Pb3Sn3S2Se4 (P-3m1), (10-10) surface, 10.9 Å film / vdW-DF3-opt1 / ionization energy 4.82 eV